When Te8IBr in P1 is calculated with rev-vdW-DF2, the crystallographic density D$_{x}$ is 5.94 g/cm³ and the formation energy ΔE$_{cp}$ relative to the most competing phases is 30 meV/atom.
When β-cristobalite-type germania in I$\bar{4}$2d is calculated with r²SCAN, the crystallographic density D$_{x}$ is 3.60 g/cm³ and the cohesive energy per atom is 4.88 eV atom⁻¹. As measured, GeO2 (phase not stated) has a cohesive energy of 5.01 eV per atom (heats of formation). As measured, GeO2 (rutile, P42/mnm) has a density of 6.2777 g/cm³ (298 K, X-ray density).
When LiLa$_{2}$HO$_{3}$ in Immm is calculated with r²SCAN, the crystallographic density D$_{x}$ is 6.38 g/cm³, the formation energy ΔE$_{cp}$ relative to the most competing phases is -17 meV/atom and the cohesive energy per atom is 5.69 eV atom⁻¹. Measurements on LiLa2HO3 (Immm) find a density of 6.4 g/cm³ (orthorhombic, approximate value).
We ran r²SCAN on AgCuS in Cmcm and found that its crystallographic density D$_{x}$ is 6.14 g/cm³, its formation energy ΔE$_{cp}$ relative to the most competing phases is 12 meV/atom and its cohesive energy per atom is 3.42 eV atom⁻¹. When it is measured, the density is 6.194 g/cm³ (stromeyerite, X-ray density).
We ran r2SCAN+D3 on Sb$_{2}$(NH$_{3}$)NHCl$_{12}$ in P1 and found that its crystallographic density D$_{x}$ is 2.57 g/cm³.
When NiAsP in P2$_{1}$3 is calculated with r²SCAN, the crystallographic density D$_{x}$ is 6.24 g/cm³, the formation energy ΔE$_{cp}$ relative to the most competing phases is 32 meV/atom, the cohesive energy per atom is 3.96 eV atom⁻¹ and the electronic density of states at the Fermi level N(E$_{F}$) is 0.14 per eV per atom.
When SbH$_{2}$SCl$_{3}$ in P2$_{1}$/m is calculated with r2SCAN+D4, the crystallographic density D$_{x}$ is 2.60 g/cm³ and the formation energy ΔE$_{cp}$ relative to the most competing phases is 2 meV/atom.
We ran r²SCAN on Os2SiB in Pnma and found that its crystallographic density D$_{x}$ is 14.99 g/cm³, its cohesive energy per atom is 6.95 eV atom⁻¹ and its electronic density of states at the Fermi level N(E$_{F}$) is 0.392 per eV per atom.
When VReB$_{2}$ in P2$_{1}$/c is calculated with PBE, the crystallographic density D$_{x}$ is 11.22 g/cm³, the formation energy ΔE$_{cp}$ relative to the most competing phases is 35 meV/atom, the cohesive energy per atom is 7.01 eV atom⁻¹ and the electronic density of states at the Fermi level N(E$_{F}$) is 0.38 per eV per atom.
When stannite-type CCoTS is calculated with r²SCAN, the crystallographic density D$_{x}$ is 4.64 g/cm³ and the formation energy ΔE$_{cp}$ relative to the most competing phases is -8 meV/atom. Measurements on it find a density of 4.56 g/cm³ (tetragonal, calculated from lattice parameters, X-ray).
When NaScPt$_{2}$ in Fm$\bar{3}$m is calculated with r²SCAN, the crystallographic density D$_{x}$ is 11.13 g/cm³, the cohesive energy per atom is 4.87 eV atom⁻¹ and the electronic density of states at the Fermi level N(E$_{F}$) is 0.35 per eV per atom.
We ran r²SCAN on Cu$_{3}$Mn$_{2}$Cl$_{10}$ in C2/m and found that its crystallographic density D$_{x}$ is 3.34 g/cm³, its formation energy ΔE$_{cp}$ relative to the most competing phases is 28 meV/atom and its cohesive energy per atom is 3.14 eV atom⁻¹.
When iron oxyfluoride (FeOF) in Pmn2$_{1}$ is calculated with r²SCAN, the crystallographic density D$_{x}$ is 4.61 g/cm³, the formation energy ΔE$_{cp}$ relative to the most competing phases is -4 meV/atom and the cohesive energy per atom is 4.90 eV atom⁻¹. When FeOF (rutile, P42/mnm) is measured, the density is 4.55 g/cm³ (single crystal, X-ray density, X-ray cell).
When GaOs$_{2}$O$_{6}$ in P2$_{1}$/c is calculated with r²SCAN, the crystallographic density D$_{x}$ is 9.62 g/cm³, the cohesive energy per atom is 5.35 eV atom⁻¹ and the electronic density of states at the Fermi level N(E$_{F}$) is 0.425 per eV per atom.
When Ag$_{2}$VO$_{4}$ in C2/m is calculated with r²SCAN, the crystallographic density D$_{x}$ is 5.77 g/cm³, the formation energy ΔE$_{cp}$ relative to the most competing phases is 34 meV/atom and the cohesive energy per atom is 4.46 eV atom⁻¹.
We ran r²SCAN on Na3AuO2 in P42/mnm and found that its crystallographic density D$_{x}$ is 4.65 g/cm³, its formation energy ΔE$_{cp}$ relative to the most competing phases is -44 meV/atom and its cohesive energy per atom is 3.26 eV atom⁻¹.
When V$_{7}$O$_{5}$ in I4/mmm is calculated with r²SCAN, the crystallographic density D$_{x}$ is 5.82 g/cm³, the cohesive energy per atom is 5.74 eV atom⁻¹ and the electronic density of states at the Fermi level N(E$_{F}$) is 0.43 per eV per atom.
We ran r²SCAN on RhCd in Pm$\bar{3}$m and found that its crystallographic density D$_{x}$ is 10.99 g/cm³, its formation energy ΔE$_{cp}$ relative to the most competing phases is 36 meV/atom, its cohesive energy per atom is 3.37 eV atom⁻¹ and its electronic density of states at the Fermi level N(E$_{F}$) is 0.59 per eV per atom.
We ran r2SCAN+U on Cs$_{2}$NiPdF$_{6}$ in Fm$\bar{3}$m and found that its crystallographic density D$_{x}$ is 5.79 g/cm³ and its formation energy ΔE$_{cp}$ relative to the most competing phases is 18 meV/atom.
We ran PBE on LiCaBi in Pnma and found that its crystallographic density D$_{x}$ is 5.37 g/cm³ and its cohesive energy per atom is 2.84 eV atom⁻¹.
When WTe$_{2}$O$_{7}$ in Pmn2$_{1}$ is calculated with r2SCAN+D4, the crystallographic density D$_{x}$ is 5.82 g/cm³ and the formation energy ΔE$_{cp}$ relative to the most competing phases is 66 meV/atom.
We ran r²SCAN on Mg3Co4Ge4 in Immm (no spin) and found that its crystallographic density D$_{x}$ is 6.25 g/cm³, its cohesive energy per atom is 3.65 eV atom⁻¹ and its electronic density of states at the Fermi level N(E$_{F}$) is 0.77 per eV per atom.
When Pa2Ru2Sn in I41/amd is calculated with r²SCAN, the crystallographic density D$_{x}$ is 11.97 g/cm³, the formation energy ΔE$_{cp}$ relative to the most competing phases is -30 meV/atom, the cohesive energy per atom is 6.35 eV atom⁻¹ and the electronic density of states at the Fermi level N(E$_{F}$) is 0.78 per eV per atom.
We ran PBE on Zn$_{2}$NCl in Pna2$_{1}$ and found that its crystallographic density D$_{x}$ is 4.19 g/cm³, its formation energy ΔE$_{cp}$ relative to the most competing phases is -38 meV/atom and its cohesive energy per atom is 2.72 eV atom⁻¹.